With r²SCAN+U, we obtain for orthorhombic F$_{11}$Mn$_2$Tl$_7$ (space group Amm2, #38) an energy of formation of -2.20 eV per atom.